First-principles data

InAu2Zr3 (space group P4/mmm), [001] axis strained uniaxially by +2%
functional: DFT (PBEsol)
electronic density of states near the Fermi level (within about 0.2 eV): 0.851 states/eV per atom
stress along the uniaxial loading direction (positive for tension): 1.113 GPa

SnAl2BaO6 (space group P4/mmm), at 8 GPa
functional: DFT (PBEsol)
electronic density of states near the Fermi level (within about 0.2 eV): 0.171 states/eV per atom